First-principles data

When the gas-phase dissociation ScCl3(OMe2)⁺ → ScCl3⁺ + Me2O is calculated with ωB97M-V//ωB97X-D3(BJ) (remark: not checked against measurements), the reaction energy for dissociation at 0 K is 2.47 eV.
We ran HSE06 ΔSCF on r²SCAN+rVV10 geometries on a Cl atom (in ClH2Si; bonded to Si, and to Zr of the surface) of reacted SiH2Cl2 (split into ClH2Si (on O and Zr) and Cl (on Zr)) on pristine (-111) facet of m-ZrO2 (at a coverage of 0.75/nm²) (remark: not checked against measurements; other products may be lower) and found that its EB(Cl 2p3/2) − EB(Cl 2p3/2, Cl bonded to Si in SiH2Cl2 gas) is -1.23 eV.
When a two-atom system of uncharged Cr and Rb in free space (lowest-lying state found, classical elastic scattering, repulsive part of the interaction, vs. relative kinetic energy) is calculated with scalar-relativistic PBE0 (remark: not checked against measurements), the transport cross-section σtr at E = 100 eV is 4.03 Å², the transport cross-section σtr at E = 300 eV is 2.45 Å², the transport cross-section σtr at E = 1000 eV is 1.30 Å² and the transport cross-section σtr at E = 3000 eV is 0.638 Å².
When the reaction Hf(NMe2)4 → C8H23HfN4* + H* (by C-H scission; Hf(NMe2)4 = tetrakis(dimethylamido)hafnium) at a full inhibitor layer of trichloro(propyl)silane (bound by Si(nPr)Cl3 → SiC3H7* + 3 Cl*; 1.3 per nm²) on bare W(110) (1.48 nm² cell, gas at 10 Pa) is calculated with transition-state theory on optB88-vdW//r²SCAN+rVV10 (remark: not checked against measurements; the inhibitors move aside, over an unknown barrier; with estimated vibrations), the log10 of the rate constant from the adsorbed state in s⁻¹ at 250 °C is 4.3.